Simulation summary

Task: estimate the RPBE result for the tau-Al3Co20B6 (111) surface.
Answer: adsorption energy of H by RPBE -0.40 eV, adsorption energy of S by RPBE -1.902 eV and adsorption energy of H less that of S by RPBE 1.50 eV